Computed values

Crystal	Symmetry	Theory	Result
KScGeBr6	P-31c	r²SCAN+rVV10	average volume of potassium atoms by Bader partitioning 21.9 Å³; average volume of scandium atoms by Bader partitioning 10.4 Å³; average volume of germanium atoms by Bader partitioning 17.3 Å³; average volume of bromine atoms by Bader partitioning 40.1 Å³
TlCuMnTeSe2	P21/m	r²SCAN	average volume of thallium atoms by Bader partitioning 30.6 Å³; average volume of copper atoms by Bader partitioning 13.3 Å³; average volume of manganese atoms by Bader partitioning 11.4 Å³; average volume of tellurium atoms by Bader partitioning 34.6 Å³; average volume of selenium atoms by Bader partitioning 27.5 Å³
Na3Sc3HfO8	R-3m	r²SCAN	average volume of sodium atoms by Bader partitioning 8.3 Å³; average volume of scandium atoms by Bader partitioning 8.5 Å³; average volume of hafnium atoms by Bader partitioning 9.8 Å³; average volume of oxygen atoms by Bader partitioning 16.1 Å³
Fe5Ge	P-3m1	r²SCAN	average volume of iron atoms by Bader partitioning 11.4 Å³; average volume of germanium atoms by Bader partitioning 14.7 Å³
C12H7BrCl2O3S	P-1	r²SCAN+rVV10	average volume of carbon atoms by Bader partitioning 10.4 Å³; average volume of hydrogen atoms by Bader partitioning 6.2 Å³; average volume of oxygen atoms by Bader partitioning 16.9 Å³; average volume of sulfur atoms by Bader partitioning 5.6 Å³; average volume of bromine atoms by Bader partitioning 37.0 Å³; average volume of chlorine atoms by Bader partitioning 29.6 Å³
C10H10AgBF4N4S	P21212	r²SCAN+rVV10	average volume of silver atoms by Bader partitioning 21.5 Å³; average volume of boron atoms by Bader partitioning 1.0 Å³; average volume of carbon atoms by Bader partitioning 8.9 Å³; average volume of nitrogen atoms by Bader partitioning 14.3 Å³; average volume of hydrogen atoms by Bader partitioning 5.8 Å³; average volume of sulfur atoms by Bader partitioning 25.1 Å³
MgMnIr2	P4/mmm	r²SCAN	average volume of magnesium atoms by Bader partitioning 4.6 Å³; average volume of manganese atoms by Bader partitioning 9.7 Å³; average volume of iridium atoms by Bader partitioning 21.1 Å³
monoclinic LuAM	-	r²SCAN	average volume of lutetium atoms by Bader partitioning 12.1 Å³; average volume of aluminum atoms by Bader partitioning 3.6 Å³; average volume of oxygen atoms by Bader partitioning 15.3 Å³
K2BaCdAs2	Pmc2_1	r²SCAN+rVV10	average volume of potassium atoms by Bader partitioning 22.8 Å³; average volume of barium atoms by Bader partitioning 28.2 Å³; average volume of cadmium atoms by Bader partitioning 25.1 Å³; average volume of arsenic atoms by Bader partitioning 40.9 Å³
La2Pt	Pnma	r²SCAN	average volume of lanthanum atoms by Bader partitioning 25.4 Å³; average volume of platinum atoms by Bader partitioning 36.0 Å³
Ca3GeBr8	R-3m	r²SCAN+rVV10	average volume of calcium atoms by Bader partitioning 13.6 Å³; average volume of germanium atoms by Bader partitioning 17.9 Å³; average volume of bromine atoms by Bader partitioning 39.4 Å³
LaIrF6	Fm-3m	r²SCAN	average volume of lanthanum atoms by Bader partitioning 19.7 Å³; average volume of iridium atoms by Bader partitioning 14.2 Å³; average volume of fluorine atoms by Bader partitioning 16.5 Å³